Computed values

Calculations on CaMgAgLa (space group F-43m) with DFT (PBEsol) yield an electronic density of states near the Fermi level (within about 0.2 eV) of 0.779 states/eV per atom, an average v_F of 3.473 10⁵ m/s, a Voigt–Reuss–Hill shear modulus of 19.11 GPa, a Hill Young's modulus E_H of 49.52 GPa, an elastic constant C11 of 57.91 GPa and an elastic constant C12 of 31.70 GPa.